Simulation summary

With DFT (r2SCAN), we obtain for Sn substituted for Cu at the (211) twin boundary of the θ phase CuAl2 (solute concentration per unit boundary area: 1.36 nm⁻²) (remark: may include another fault beside the boundary; a lower, rearranged form isn't counted) a shortest Sn-Cu contact of 2.48 Å, a shortest Sn-Al contact of 2.74 Å and a dilation normal to the GB plane relative to the clean GB of 0.15 Å.